At the r2SCAN and r2SCAN+rVV10 level, Sr₆N₂Te₃ (space group #167) shows a highest polar LO phonon frequency of 463 cm⁻¹.
At the DFT (r2SCAN) level, YAlTeO₆ (space group #163) shows a highest polar LO phonon frequency of 792 cm⁻¹.